Simulation summary

| formula | case | method | remark | initial-state ΔBE(O 1s) vs. the O mean in the defect-free film [eV] | ΔEB(O 1s, initial state) with respect to the same site in the defect-free cell [eV] |
|---|---|---|---|---|---|
| amorphous mixed oxide of indium, gallium and zinc in the atomic proportions 2:3:1 | O atom (bonded to 1 In and 2 Ga; 3.87 Å from the defect) at interstitial H (charge -1; as H on metal; nearest metals In at 1.9 Å, In at 1.9 Å, In at 2.8 Å, Ga at 3.0 Å and Ga at 3.1 Å) | r2SCAN | not checked against measurements; a learned potential made the glass; usually not the lowest form at this charge; includes a lasting rearrangement of the glass; without the cell's charged background, about 0.2 eV higher per unit of positive charge; with the core hole its sign may differ | 0.40 | 0.03 |
| amorphous Ga-Zn mixed oxide with a molar Ga-to-Zn ratio of 2:1 | O atom (bonded to 2 Ga and 1 Zn; to 2 Ga without the defect; 3.32 Å from the defect) at an O vacancy holding one H (charge +1; as H on metal; the missing O was bonded to 2 Ga and 1 Zn; nearest metals Ga at 2.1 Å, Zn at 2.4 Å, Ga at 2.5 Å, Ga at 2.6 Å and Zn at 3.2 Å) | r2SCAN | not checked against measurements; a learned potential made the glass; without the cell's charged background, about 0.2 eV higher per unit of positive charge; with the core hole its sign may differ | -0.08 | 0.34 |
| amorphous In-Zn mixed oxide with a molar In-to-Zn ratio of 2:1 | O atom (bonded to 2 In and 2 Zn; 3.43 Å from the defect) at interstitial H (charge -1; as a hydroxyl; nearest metals Zn at 2.4 Å, Zn at 2.5 Å, Zn at 2.5 Å, Zn at 2.6 Å and In at 3.0 Å) | r2SCAN | not checked against measurements; a learned potential made the glass; it may ionize in a larger cell; metals trap two of the electrons, and in HSE06 such forms are almost never as stable as charge +1; without the cell's charged background, about 0.2 eV higher per unit of positive charge; with the core hole its sign may differ | -0.61 | -0.40 |
| amorphous In-Ga mixed oxide with a molar In-to-Ga ratio of 1:1 | O atom (bonded to 3 In and 1 Ga; 3.52 Å from the defect) at an O vacancy holding one H (charge -1; as H on metal; the missing O was bonded to 2 In and 2 Ga; nearest metals Ga at 1.9 Å, In at 2.1 Å, In at 2.2 Å, Ga at 2.3 Å and Ga at 3.6 Å) | r2SCAN | not checked against measurements; a learned potential made the glass; metals trap two of the electrons, and in HSE06 such forms are almost never as stable as charge +1; without the cell's charged background, about 0.2 eV higher per unit of positive charge; with the core hole its sign may differ | 0.48 | 0.07 |